Calculations on triclinic Bi25O38 in No. 1 with r²SCAN yield a net spin moment (with spin-orbit coupling) of 1.00 μB per formula unit.
With r²SCAN, we obtain for cubic Co4TiSc in No. 216 a states at the Fermi level per eV per atom of its element (Sc 3d) of 0.54, a states at the Fermi level per eV per atom of its element (Ti 3d) of 0.85 and a states at the Fermi level per eV per atom of its element (Co 3d) of 0.74.